formula & space group & theory & result \\
\hline
Al1 F1 Li2 O2 & P-3m1 & DFT (PBEsol) & shear modulus (Hill average) 90.10 GPa; Young's modulus (Hill average) 217.7 GPa; elastic constant C11 326.1 GPa; elastic constant C12 75.15 GPa; elastic constant C13 32.68 GPa \\
As8 Co1 Fe1 Mn2 & C2/m & MACE-MPA-0 (machine-learned potential) & shear modulus (Hill average) 83.13 GPa; Young's modulus (Hill average) 199.6 GPa; highest zone-centre vibration of the computed cell 261.2 cm⁻¹; energy of mixing from MnFeAs4 and MnCoAs4 in the P2/m structure -0.080 meV/atom; Poisson's ratio (Hill average) 0.201; longitudinal speed of sound in a polycrystal 5.524 km/s \\
Ag2 Au1 F6 Li3 & C2/m & DFT (PBEsol) & shear modulus (Hill average) 21.13 GPa; Young's modulus (Hill average) 57.15 GPa; Poisson's ratio (Hill average) 0.352; longitudinal speed of sound in a polycrystal 3.799 km/s; transverse speed of sound in a polycrystal 1.813 km/s \\
CdSb2 & I4122 & PET-OMAD-S (machine-learned potential) & shear modulus (Hill average) 14.68 GPa; Young's modulus (Hill average) 38.47 GPa; elastic constant C11 40.26 GPa; elastic constant C12 27.59 GPa; elastic constant C13 28.45 GPa; elastic constant C33 60.88 GPa \\
ordered W0.5Mo0.5Pt & P4/mmm & PET-OMAD-S (machine-learned potential) & shear modulus (Hill average) 153.5 GPa; Young's modulus (Hill average) 392.4 GPa; elastic constant C11 574.3 GPa; elastic constant C12 131.3 GPa; elastic constant C13 190.7 GPa; elastic constant C33 476.9 GPa \\
Ca1 O7 Sn2 Zr1 & C2 & DFT (PBEsol) & shear modulus (Hill average) 29.26 GPa; Young's modulus (Hill average) 80.04 GPa; Poisson's ratio (Hill average) 0.368; longitudinal speed of sound in a polycrystal 5.421 km/s; transverse speed of sound in a polycrystal 2.479 km/s \\
InGa2Al2As5 & Imm2 & PET-MAD-S 1.6 (machine-learned potential) & shear modulus (Hill average) 36.74 GPa; Young's modulus (Hill average) 92.41 GPa; Poisson's ratio (Hill average) 0.258; Vickers hardness (empirical estimate) 5.548 GPa; longitudinal speed of sound in a polycrystal 4.872 km/s; transverse speed of sound in a polycrystal 2.784 km/s \\
Al1 O6 Sc1 Zn3 & R3m & PET-MAD-S 1.6+D3(BJ) (machine-learned potential) & shear modulus (Hill average) 58.25 GPa; Young's modulus (Hill average) 157.1 GPa; elastic constant C11 259.1 GPa; elastic constant C12 136.3 GPa; elastic constant C13 117.2 GPa; elastic constant C33 299.9 GPa \\